{"formula": "parallel WGe₂N₄ bilayer sliding from AbBcBbA BcCaCcB to AbBcBbA CaAbAaC stacking", "case": "stacking order: bottom → top, anions: uppercase", "xc": "optB86b-vdW", "remark": "not checked against measurements", "energy of a shear domain wall (Frenkel-Kontorova model) [eV/nm]": 1.603, "energy of a tensile domain wall (Frenkel-Kontorova model) [eV/nm]": 2.723, "width of a tensile domain wall (Frenkel-Kontorova model) [nm]": 10.63}
{"formula": "Se/Se-interfaced GaSe-type In₂SeTe bilayer, atomic planes Te-In-In-Se-Se-In-In-Te from the bottom, sliding AbbA BccB to AbbA CaaC", "case": "stacking order: bottom → top, anions: uppercase", "xc": "optB86b-vdW", "remark": "not checked against measurements; sensitive to the choice of valence shells", "energy of a shear domain wall (Frenkel-Kontorova model) [eV/nm]": 0.703, "energy of a tensile domain wall (Frenkel-Kontorova model) [eV/nm]": 1.156, "width of a tensile domain wall (Frenkel-Kontorova model) [nm]": 4.95}